the aqueous cleavage of the Ge-O bond of GeH3-OH by H2O2 (keeping its O-O bond), 3 further explicit waters, etchant at 1 mol/L, associative path / LC-ωPBE-D3(BJ)/SMD//B3LYP-D4 (remark: this method missed its lab check; no saddle was found, so a constrained structure stands in for it) / G_rel(TS2) at 25 °C (Ge–O bond rupture, isolated reactants = 0): 33.8 kJ/mol
breaking of the Si-N bond by F⁻(aq) in silicon nitride modeled as the cluster Si(NHSiH₃)₂(NH₂)-NH₂, 3 further explicit waters, etchant at 1 mol/L, associative path / LC-ωPBE-D3(BJ)/SMD//B3LYP-D4 (remark: this method missed its lab check; in ωB97M-V/SMD it lies below a neighboring minimum, so is no barrier from that side) / Gibbs energy ΔG of transition state 2 (transfer of hydrogen) relative to the infinitely separated reactants at 25 °C: 47.8 kJ/mol
aqueous cleavage of the Si-O bond of SiH(SiH3)2-OH (a cluster model of silicon) by HF with H3O⁺, 3 further explicit waters, etchant at 1 mol/L, its parts already together, associative path / ωB97M-V/C-PCM//B3LYP-D4 (remark: this method missed its lab check; no saddle was found, so a constrained structure stands in for it) / G_rel(TS2) at 25 °C (Si–O bond rupture, isolated reactants = 0): 36.2 kJ/mol
oxidation of the Ge–Ge bond in the germanium cluster model Ge(OH)₃–GeH₃ by HO₂⁻ in aqueous solution, 3 further explicit waters, etchant at 1 mol/L, multistep oxidation / ωB97M-V/SMD//B3LYP-D4 (remark: this method missed its lab check; probably too high, as this functional overestimates saddles with a long O-O bond) / Gibbs free energy of TS2 (Ge–O bond formation, Ge–Ge and O–O bond cleavage, 2 H transfers) relative to the separated reactants at 25 °C: 74.5 kJ/mol
Ge–Si bond oxidation in Ge(SiH₃)₃-SiH₃ (SiGe model cluster) by aqueous HO₂⁻, 3 further explicit waters, etchant at 1 mol/L, multistep oxidation / PBE0-D3(BJ)/SMD//B3LYP-D4 (remark: this method missed its lab check; no saddle was found, so a constrained structure stands in for it) / G_rel(TS2) at 25 °C (Ge–Si bond rupture, isolated reactants = 0): 15.4 kJ/mol
HCl-mediated Ge–O bond scission in the GeO₂ model cluster GeCl₂(OH)-OGeH₃ in water, 3 further explicit waters, etchant at 1 mol/L, its parts already together, associative path / r2SCAN-D4/SMD//B3LYP-D4 (remark: this method missed its lab check; in ωB97M-V/SMD it lies below a neighboring minimum, so is no barrier from that side) / Gibbs energy ΔG of transition state 2 (transfer of hydrogen) relative to the infinitely separated reactants at 25 °C: 25.4 kJ/mol
the aqueous cleavage of the Si-N bond of Si(NH2)(OH)2-N(SiH3)2 (a cluster model of silicon nitride) by water (helped by H3PO4), 3 further explicit waters, etchant at 1 mol/L, associative path / LC-ωPBE-D3(BJ)/SMD//B3LYP-D4 (remark: this method missed its lab check; in ωB97M-V/SMD it lies below a neighboring minimum, so is no barrier from that side) / Gibbs energy ΔG of transition state 2 (transfer of hydrogen) relative to the infinitely separated reactants at 25 °C: -0.1 kJ/mol
aqueous cleavage of the B-O bond of [B(OH)F2-OSiH3]⁻ (a cluster model of borosilicate glass) by water (helped by H3PO4), 3 further explicit waters, etchant at 1 mol/L, dissociative path / ωB97M-V/C-PCM//B3LYP-D4 (remark: this method missed its lab check; no saddle was found, so a constrained structure stands in for it; in ωB97M-V/SMD it lies below a neighboring minimum, so is no barrier from that side) / Gibbs free energy change ΔG on going from the separated reactants to the second TS (B–O bond formation) at 25 °C: 51.5 kJ/mol